Sc3Ga2AlN6 (Cm), +1.6% biaxial strain in the (100) plane by r2SCAN meta-GGA → electron effective mass m* 0.32 m₀
ordered Ge2.5Si0.5N4 (I-4, tetragonal) by GGA-PBE → electron effective mass m* 0.26 m₀
HgZn4Te5 (I-4) by LAK → electron effective mass m* 0.10 m₀
Ba3Nb2O9Sr (P-3m1, trigonal), (0001)-plane biaxial strain: +1.5% by GGA-PBE → electron effective mass m* 0.87 m₀
Al2GaS6Sc (R3, rhombohedral) by GGA-PBEsol → electron effective mass m* 0.48 m₀
ordered Ge0.2Si0.8C (P3m1, trigonal) by PBE+D3 → electron effective mass m* 0.34 m₀
CdClHgP (Pmm2, orthorhombic), (010)-plane biaxial strain: +2.4% by GGA-PBE → electron effective mass m* 0.19 m₀
AsB3O6 (C2, monoclinic), uniaxial strain ε = +1% along [001] by r2SCAN meta-GGA → electron effective mass m* 1.28 m₀